rock-salt TaC (Fm-3m), Nb migration by the vacancy mechanism, path: the lowest for long-range travel, on Ta's site, paired with a vacancy of Ta
functional: RPBE
remark: a rival form or path lies close; not checked against measurements
ΔP_min, lowest principal value of the transition-state elastic dipole tensor less the orientational average of the ground-state one (P > 0 for expansion): 1.5 eV
second-largest eigenvalue of the migration dipole tensor P_sad − ⟨P_gs⟩, ground state averaged over its orientations, positive sign for dilation: 9.8 eV
ΔP_max, largest principal elastic dipole of the transition state after subtracting the orientation-averaged ground-state dipole (positive for dilatation of the crystal): 34.4 eV

zircon (O₄SiZr), Geᵢ diffusion, path: the lowest for long-range travel along one line, charge +4
functional: r²SCAN
remark: depends on the cell's size; a rival form or path lies close; not checked against measurements
ΔP_min, lowest principal value of the transition-state elastic dipole tensor less the orientational average of the ground-state one (P > 0 for expansion): -10.7 eV
second-largest eigenvalue of the migration dipole tensor P_sad − ⟨P_gs⟩, ground state averaged over its orientations, positive sign for dilation: -8.3 eV
ΔP_max, largest principal elastic dipole of the transition state after subtracting the orientation-averaged ground-state dipole (positive for dilatation of the crystal): 4.6 eV

cubic AsB, Tiᵢ diffusion, path: the lowest for long-range travel, charge 0
functional: GGA-PBEsol
remark: not checked against measurements
ΔP_min, lowest principal value of the transition-state elastic dipole tensor less the orientational average of the ground-state one (P > 0 for expansion): -7.0 eV
second-largest eigenvalue of the migration dipole tensor P_sad − ⟨P_gs⟩, ground state averaged over its orientations, positive sign for dilation: 2.9 eV
ΔP_max, largest principal elastic dipole of the transition state after subtracting the orientation-averaged ground-state dipole (positive for dilatation of the crystal): 22.6 eV

cubic Sc2O3 (Ia-3), La migration by the interstitial mechanism, path: the lowest for long-range travel, charge +3
functional: HSE
remark: a rival form or path lies close; not checked against measurements
ΔP_min, lowest principal value of the transition-state elastic dipole tensor less the orientational average of the ground-state one (P > 0 for expansion): 2.7 eV
second-largest eigenvalue of the migration dipole tensor P_sad − ⟨P_gs⟩, ground state averaged over its orientations, positive sign for dilation: 9.4 eV
ΔP_max, largest principal elastic dipole of the transition state after subtracting the orientation-averaged ground-state dipole (positive for dilatation of the crystal): 13.2 eV

MgO (Fm-3m), Li migration by the vacancy mechanism, path: the lowest for long-range travel, on Mg's site, paired with a vacancy of Mg, charge -3
functional: HSE
remark: the pair may not be bound; a rival form or path lies close; not checked against measurements
ΔP_min, lowest principal value of the transition-state elastic dipole tensor less the orientational average of the ground-state one (P > 0 for expansion): -0.2 eV
second-largest eigenvalue of the migration dipole tensor P_sad − ⟨P_gs⟩, ground state averaged over its orientations, positive sign for dilation: 4.7 eV
ΔP_max, largest principal elastic dipole of the transition state after subtracting the orientation-averaged ground-state dipole (positive for dilatation of the crystal): 13.4 eV

HfO₄Si (I4₁/amd, no. 141), Nᵢ diffusion, path: the lowest for long-range travel, charge +3
functional: r²SCAN
remark: not checked against measurements
ΔP_min, lowest principal value of the transition-state elastic dipole tensor less the orientational average of the ground-state one (P > 0 for expansion): -2.6 eV
second-largest eigenvalue of the migration dipole tensor P_sad − ⟨P_gs⟩, ground state averaged over its orientations, positive sign for dilation: 5.1 eV
ΔP_max, largest principal elastic dipole of the transition state after subtracting the orientation-averaged ground-state dipole (positive for dilatation of the crystal): 7.7 eV

zinc-blende InP (F4̄3m, no. 216), Gaᵢ diffusion, path: the lowest for long-range travel, charge +3
functional: GGA-PBEsol
remark: the same calculation in r2SCAN missed its lab check
ΔP_min, lowest principal value of the transition-state elastic dipole tensor less the orientational average of the ground-state one (P > 0 for expansion): 1.1 eV
second-largest eigenvalue of the migration dipole tensor P_sad − ⟨P_gs⟩, ground state averaged over its orientations, positive sign for dilation: 4.7 eV
ΔP_max, largest principal elastic dipole of the transition state after subtracting the orientation-averaged ground-state dipole (positive for dilatation of the crystal): 5.8 eV

α-Ti (P63/mmc), Nb migration by the vacancy mechanism, path: the lowest for long-range travel within one plane, on Ti's site, paired with a vacancy of Ti
functional: r²SCAN
remark: a rival form or path lies close; the same calculation in PBEsol missed its lab check
ΔP_min, lowest principal value of the transition-state elastic dipole tensor less the orientational average of the ground-state one (P > 0 for expansion): -7.6 eV
second-largest eigenvalue of the migration dipole tensor P_sad − ⟨P_gs⟩, ground state averaged over its orientations, positive sign for dilation: -1.3 eV
ΔP_max, largest principal elastic dipole of the transition state after subtracting the orientation-averaged ground-state dipole (positive for dilatation of the crystal): 7.1 eV